DFT results

crystal & space group & case & theory & result \\
\hline
Fe$_6$Co & R$\bar{3}$, no. 148 & - & MACE-MPA-0 (machine-learned potential) & elastic stiffness c44 90.85 GPa; Poisson's ratio (Hill) 0.296; polycrystalline longitudinal sound velocity 6.620 km s⁻¹; transverse wave speed c$_T$ in a polycrystalline solid 3.562 km s⁻¹; Debye temperature derived from elastic moduli 519.7 K \\
SrCuInS3 & P21/m & - & DFT-PBEsol & average volume per atom 21.1 A^3/atom \\
CuIn$_3$ & P2$_1$/m, no. 11 & (010) surface plane, slab thickness = 15.8 Å & r2SCAN+SOC & calculated VBM–CBM gap 0.00 eV \\
CrHfCN & P3m1 & neutral Cr vacancy (site 3 of 3), 48-atom cell & DFT (r2SCAN) & average DOS within approximately ±0.4 eV of the Fermi level 0.237 states/eV per atom; degree of spin polarisation around E$_F$ 67.12 %; net magnetic moment of the simulation cell (spin only) 27.82 μ_B; maximum spin magnetic moment on a single atom 2.574 μ_B \\
Sc$_5$Si$_3$ & P6$_3$/mcm, no. 193 & Sc-site Ba (8-fold site), sublattice concentration 1/20 & DFT (LDA) & average DOS within approximately ±0.4 eV of the Fermi level 0.711 states/eV per atom \\
L12-ordered CoPt$_3$ & - & Pt-site Au, sublattice concentration 1/24 & HSE12s & average DOS within approximately ±0.4 eV of the Fermi level 0.505 states/eV per atom; degree of spin polarisation around E$_F$ -13.53 %; maximum spin magnetic moment on a single atom 2.674 μ_B \\
ordered Ta$_{0.25}$Nb$_{0.75}$Al$_3$ & P2/m, no. 10 & Al-site Ni (site 1 of 6), sublattice concentration 1/24 & DFT (LDA) & average DOS within approximately ±0.4 eV of the Fermi level 0.384 states/eV per atom; degree of spin polarisation around E$_F$ -3.48 %; net magnetic moment of the simulation cell (spin only) 0.355 μ_B; maximum spin magnetic moment on a single atom 0.176 μ_B \\
MgSc$_2$Ge$_2$ & P4/mbm, no. 127 & neutral C interstitial, periodic cell with 30 atoms & v2-sregTM & average DOS within approximately ±0.4 eV of the Fermi level 0.361 states/eV per atom \\